With HSE03, we obtain for Cu3FeZr4(110) (P4/mmm) (11.3 Å film) (remark: doubtful: it includes the strain energy of another functional's geometry) a γ_surf of 1.70 J/m2.
With r2SCAN+rVV10, we obtain for scandium at the vanadium position in V2CaO5 (Pmmn) (1 in 8) (remark: doubtful: the moment doesn't fit the electron count, so bands are partly filled on this k-mesh) a total spin magnetic moment of the cell of 0.576 Bohr magnetons and a largest single-site spin moment (m_max) of 0.755 Bohr magnetons.
With PET-OMAD-S (machine-learned potential), we obtain for Zn2Au2MgBa (P-3m1) an average volume per atom of 21.9 Å3/atom.
With GGA-PBEsol, we obtain for Pt4Co3W2 (C2/m) a formation energy of -0.20 eV atom⁻¹.
Calculations on bismuth at the vanadium position in zircon-type gadolinium orthovanadate (1 in 6) with r²SCAN yield a calculated largest spacing between adjacent energy levels near the Fermi level of 2.442 eV and a calculated ε(lowest unoccupied) − ε(highest occupied) of 2.442 eV.
Calculations on Zr7CN6 (C2/m) with r²SCAN yield a unit-cell parameter a of 5.645 angstrom, a unit-cell parameter b of 3.259 angstrom and a lattice parameter c of 18.67 angstrom.
With r²SCAN, we obtain for a neutral titanium antisite on the niobium site in Nb2TiK3O9 (P-3m1) (30-atom cell, from the pure elements) a defect formation enthalpy ΔHf of 1.63 eV.
With PET-OMat-S (machine-learned potential), we obtain for Ir6VTi5 (Immm) an average volume per atom of 14.9 Å3/atom.
Calculations on bismuth at the germanium position in niobium digermanide (P3_212) (1 in 18) with r2SCAN+rVV10 yield a ΔE_sub of 1.83 eV.
Calculations on Ta4HfSb4 (I4/m) with GGA-PBEsol yield a calculated bandgap energy of 0.00 eV.
Calculations on Al substituting for Ga (site 2 of 2) in InGa3As4 (I-42m) (1 in 12) with r²SCAN yield a unit-cell parameter a of 5.784 angstrom, a lattice parameter c of 11.52 angstrom, an average nearest-neighbor distance at the 4-coordinate dopant site of 2.451 angstrom and a per-atom volume change ΔV/V0 of 0.027 %.
Calculations on a 2D sheet of BiAs3S6 (P2_1/m) (2 layers) with N12 yield a calculated bandgap energy of 0.88 eV.
Calculations on Cd substituting for In (next to 4 As) in In2Ga5P2As5 (P1) (1 in 4) with vdW-DF yield a calculated largest spacing between adjacent energy levels near the Fermi level of 0.465 eV and a calculated ε(lowest unoccupied) − ε(highest occupied) of 0.000 eV.
Calculations on a 2D sheet of SbGaSe2Te (Pm) (2 layers) with DFT-LDA (remark: doubtful) yield an ionization potential of 5.56 eV.
With GGA-PBEsol, we obtain for In3Ti(100) (I4/mmm) (6.2 Å film) a WF of 4.28 eV.
With GGA-PBEsol, we obtain for a neutral nitrogen vacancy (site 3 of 6) in AlGaN2 (Cm) (36-atom cell) (remark: doubtful: the moment doesn't fit the electron count, so bands are partly filled on this k-mesh) a total spin magnetic moment of the cell of 0.590 Bohr magnetons and a largest single-site spin moment (m_max) of 0.088 Bohr magnetons.
Calculations on Y6In5Ga (Cmmm) with PET-OMat-S (machine-learned potential) (remark: without LO-TO splitting) yield a top zone-centre optical mode of 174 cm^-1.
Calculations on GaInP2 (Cm) with r²SCAN yield a unit-cell parameter a of 17.56 angstrom, a unit-cell parameter b of 4.006 angstrom, a lattice parameter c of 8.025 angstrom, a ρ_calc of 4.468 g/cc, a ⟨dNN⟩ of 2.425 angstrom and a β angle of the conventional unit cell of 103.2 °.
Calculations on NiCo5Fe6(10-10) (P-3m1) (3.4 Å film) with EAM (force field) yield a γ_surf of 2.04 J/m2.
Calculations on a neutral gallium antisite on the thallium site in GaTlLi2Se4 (I-4) (64-atom cell, from the pure elements) with GGA-PBEsol yield a defect formation enthalpy ΔHf of -1.10 eV.
Calculations on O substituting for P (site 1 of 2) in MgPtP (Pmc21) (1 in 8) with r²SCAN yield a density of states within about 0.4 eV of the Fermi energy of 0.263 states/eV per atom.
Calculations on In2ZnPdIr2Ti2Hf (Amm2) with r²SCAN yield a formation energy of -0.65 eV atom⁻¹.
With PET-OMat-S+D3(BJ) (machine-learned potential), we obtain for AuPS2 (Pm) a formation energy of -0.17 eV atom⁻¹.
Calculations on a neutral yttrium vacancy (next to 8 Ni and 6 Y) in ZnNi2Y3 (P4/mmm) (24-atom cell) with r²SCAN yield an average outward displacement of the defect's nearest neighbors of 0.031 angstrom and a max. displacement of host atoms of 0.980 angstrom.